Simulation summary

the reactant complex of the gas-phase abstraction Rh(MeCp)(chd) + F → Rh(cyclo[C(CH2)CHCHCHCH])(chd) + HF, doublet; chd: 1,3-cyclohexadiene
functional: ωB97X-D3(BJ)
entropy with respect to the infinitely separated reactants (298 K, 1 bar): -126.0 J/(mol K)
Rh···F separation in the additional bonding contact between the reactants: 2.12 Å
Rh-F Mayer bond order (extra bond between the reactants): 0.52
sum of Hirshfeld charges on the atoms of the first reactant: 0.41 e
fragment spin population of reactant 1: 0.88

the product complex of the gas-phase ligand exchange AlF3 + SiH(CH3)3 → AlHF2 + SiF(CH3)3, singlet
functional: ωB97X-D3(BJ)
entropy with respect to the infinitely separated reactants (298 K, 1 bar): -141.8 J/(mol K)
sum of Hirshfeld charges on the atoms of the first reactant: -0.21 e

the product complex of the gas-phase ligand exchange SiF4 + AlI3 → SiF3I + AlFI2, singlet
functional: ωB97X-D3(BJ)
entropy with respect to the infinitely separated reactants (298 K, 1 bar): -136.4 J/(mol K)
F···Al separation in the additional bonding contact between the reactants: 2.02 Å
F-Al Mayer bond order (extra bond between the reactants): 0.34
sum of Hirshfeld charges on the atoms of the first reactant: -0.15 e

post-reaction complex of the gas-phase protolysis Pt(NH₂)₃F₃ + NH₃ → Pt(NH₂)₄F₂ + HF, S = 0
functional: ωB97X-D3(BJ)
remark: spin-contaminated
entropy with respect to the infinitely separated reactants (298 K, 1 bar): -134.1 J/(mol K)
F···H separation in the additional bonding contact between the reactants: 1.41 Å
F-H Mayer bond order (extra bond between the reactants): 0.21
sum of Hirshfeld charges on the atoms of the first reactant: -0.31 e
unsigned net spin population on reactant 1's atoms: 0.75

reactant complex of the gas-phase ligand exchange Sn(N(CH3)2)4 + BH3 → SnH(N(CH3)2)3 + BH2N(CH3)2, S = 0
functional: ωB97X-D3(BJ)
entropy with respect to the infinitely separated reactants (298 K, 1 bar): -157.9 J/(mol K)
sum of Hirshfeld charges on the atoms of the first reactant: 0.36 e

initial complex formed between SnCl₂ and SiF₂ in the gas phase en route to the insertion product Sn(SiClF₂)Cl, S = 0
functional: ωB97X-D3(BJ)
entropy with respect to the infinitely separated reactants (298 K, 1 bar): -154.9 J/(mol K)
Sn···F separation in the additional bonding contact between the reactants: 2.30 Å
Sn-F Mayer bond order (extra bond between the reactants): 0.24
sum of Hirshfeld charges on the atoms of the first reactant: 0.10 e

prereaction complex for gas-phase formation of Ir(PH₂)F₅ and HF from IrF₆ and PH₃ by protonolysis, spin multiplicity 4
functional: ωB97X-D3(BJ)
entropy with respect to the infinitely separated reactants (298 K, 1 bar): -117.8 J/(mol K)
F···P separation in the additional bonding contact between the reactants: 2.23 Å
F-P Mayer bond order (extra bond between the reactants): 0.27
sum of Hirshfeld charges on the atoms of the first reactant: -0.44 e
fragment spin population of reactant 1: 2.24

pre-reaction complex of the gas-phase oxidative addition Ru(CH₂CHCH₂)₂ + Si₂H₆ → Ru(CH₂CHCH₂)₂(SiH₃)₂, S = 0
functional: ωB97X-D3(BJ)
entropy with respect to the infinitely separated reactants (298 K, 1 bar): -172.4 J/(mol K)
Ru···H separation in the additional bonding contact between the reactants: 1.63 Å
Ru-H Mayer bond order (extra bond between the reactants): 0.57
sum of Hirshfeld charges on the atoms of the first reactant: 0.22 e

gas-phase reaction intermediate for WF₆ + Si(NH₂)(OSiH₃)₃ → W(NH₂)F₅ + SiF(OSiH₃)₃, singlet, with both the old and the new bonds; second reactant: a molecular model of an amino group on oxide; surface modeled: silicon oxynitride
functional: ωB97X-D3(BJ)
entropy with respect to the infinitely separated reactants (298 K, 1 bar): -209.0 J/(mol K)
sum of Hirshfeld charges on the atoms of the first reactant: -0.01 e

intermediate of the gas-phase ligand exchange Pt(acac)2 + AlI3 → Pt(acac)I + Al(acac)I2, singlet, with both the old and the new bonds, off the path; acac: acetylacetonate
functional: ωB97X-D3(BJ)
entropy with respect to the infinitely separated reactants (298 K, 1 bar): -179.2 J/(mol K)
sum of Hirshfeld charges on the atoms of the first reactant: 0.28 e

reactant complex of the gas-phase ligand exchange AlH(CH3CH(CH3)O)(CH3) + AlH3 → AlH2(CH3CH(CH3)O) + AlH2(CH3), S = 0
functional: ωB97X-D3(BJ)
entropy with respect to the infinitely separated reactants (298 K, 1 bar): -160.7 J/(mol K)
length of the additional Al–Al bond between the two reactants: 2.68 Å
Mayer bond index of the additional Al–Al bond between the reactant fragments: 0.20
O···Al separation in the additional bonding contact between the reactants: 1.84 Å
O-Al Mayer bond order (extra bond between the reactants): 0.65
sum of Hirshfeld charges on the atoms of the first reactant: 0.06 e

complex of RhH(CO)₄ with atomic bromine that precedes the gas-phase abstraction yielding Rh(CO)₄ and HBr, doublet state
functional: ωB97X-D3(BJ)
entropy with respect to the infinitely separated reactants (298 K, 1 bar): -93.5 J/(mol K)
Rh···Br separation in the additional bonding contact between the reactants: 2.65 Å
Rh-Br Mayer bond order (extra bond between the reactants): 0.72
sum of Hirshfeld charges on the atoms of the first reactant: 0.40 e
fragment spin population of reactant 1: 0.78

reactant complex of the gas-phase protolysis MoH(CH3O)Cp2 + CH3OH → Mo(CH3O)2Cp2 + H2, S = 0
functional: ωB97X-D3(BJ)
entropy with respect to the infinitely separated reactants (298 K, 1 bar): -145.6 J/(mol K)
sum of Hirshfeld charges on the atoms of the first reactant: 0.12 e

the reactant complex of the gas-phase oxygen transfer Pt(CH3)2(CO) + N2O → PtO(CH3)2(CO) + N2, singlet
functional: ωB97X-D3(BJ)
entropy with respect to the infinitely separated reactants (298 K, 1 bar): -144.8 J/(mol K)
sum of Hirshfeld charges on the atoms of the first reactant: -0.11 e

the reactant complex of the gas-phase oxidative addition IrH(PF3)3 + HI → IrH2I(PF3)3, singlet
functional: ωB97X-D3(BJ)
entropy with respect to the infinitely separated reactants (298 K, 1 bar): -143.6 J/(mol K)
sum of Hirshfeld charges on the atoms of the first reactant: -0.23 e

GeH₃Cl···AlH(CH₃)₂ product complex formed by gas-phase ligand exchange between GeH₄ and Al(CH₃)₂Cl, S = 0
functional: ωB97X-D3(BJ)
entropy with respect to the infinitely separated reactants (298 K, 1 bar): -133.6 J/(mol K)
sum of Hirshfeld charges on the atoms of the first reactant: 0.08 e